Computed values

| Compound | Space group | Case | Theory | Remark | Equilibrium activation energy of diffusion by Ni vacancies, from its most stable site (Ni-rich) [eV] | Equilibrium activation energy of diffusion by Ni vacancies, from its most stable site (Si-rich) [eV] |
|---|---|---|---|---|---|---|
| Ni2Si | Pnma | aluminum impurity atoms dissolved, chemical potentials bounded by the elemental phases or spontaneous vacancy formation, competing compounds not considered | r2SCAN meta-GGA | this method missed its lab check | 4.72 | 1.56 |
| Ni3Si | Pm-3m | yttrium impurity atoms dissolved, chemical potentials bounded by the elemental phases or spontaneous vacancy formation, competing compounds not considered | r2SCAN meta-GGA | this method missed its lab check | 4.20 | 1.60 |